{"formula": "Ga-Zn-O in the amorphous phase (Ga:Zn at. ratio 1:2)", "case": "Ga atom (bonded to 4 O; 3.68 Å from the defect) at an O vacancy (charge +2; the missing O was bonded to 1 Ga and 3 Zn; nearest metals Zn at 2.3 Å, Zn at 2.8 Å, Zn at 3.3 Å, Zn at 3.3 Å and Zn at 3.6 Å)", "xc": "HSE06 on r2SCAN geometries", "remark": "such values missed their lab check; a learned potential made the glass; includes a lasting rearrangement of the glass", "⁷¹Ga quadrupolar coupling constant C_Q [MHz]": -21.8}
{"formula": "am-Ga₂O₃", "case": "Ga atom (bonded to 5 O; 3.85 Å from the defect) at interstitial H (charge -1; as a hydroxyl; nearest metals Ga at 2.4 Å, Ga at 2.5 Å, Ga at 2.6 Å, Ga at 2.6 Å and Ga at 2.9 Å)", "xc": "HSE06 on r2SCAN geometries", "remark": "such values missed their lab check; a learned potential made the glass; metals trap two of the electrons; includes a lasting rearrangement of the glass", "⁷¹Ga quadrupolar coupling constant C_Q [MHz]": -15.1}
{"formula": "amorphous Ga-Zn oxide (Ga:Zn = 2:1)", "case": "Ga atom (bonded to 4 O at 1.81 to 1.90 Å) (the lower in coupling of 2 such), defect-free, quenched sample 4", "xc": "r2SCAN", "remark": "such values missed their lab check; a learned potential made the glass", "⁷¹Ga quadrupolar coupling constant C_Q [MHz]": -15.3, "asymmetry parameter η of the electric field gradient tensor": 0.72}
{"formula": "amorphous multicomponent oxide with In, Ga and Zn cations in a mole ratio of 1:4:1", "case": "Ga atom (bonded to 5 O; to 4 O without the defect; 3.35 Å from the defect) at interstitial H (charge -1; as H on metal; nearest metals In at 1.8 Å, Ga at 2.2 Å, Ga at 2.5 Å, Ga at 2.7 Å and In at 2.8 Å)", "xc": "r2SCAN", "remark": "such values missed their lab check; a learned potential made the glass; usually not the lowest form at this charge; includes a lasting rearrangement of the glass", "⁷¹Ga quadrupolar coupling constant C_Q [MHz]": 16.0, "asymmetry parameter η of the electric field gradient tensor": 0.45}